{"compound": "chd adsorbed on Rh(111) precovered with 3.0 CH2CHCH2 per nm²", "system": "1.01 nm² cell, chd: 1,3-cyclohexadiene", "method": "rev-vdW-DF2", "remark": "the layer rearranges into a higher form than its reference, and a lower one may exist", "shortest adsorbate-to-substrate C–Rh bond distance [Å]": 2.10, "max. C-C bond length (adsorbate) [Å]": 1.53}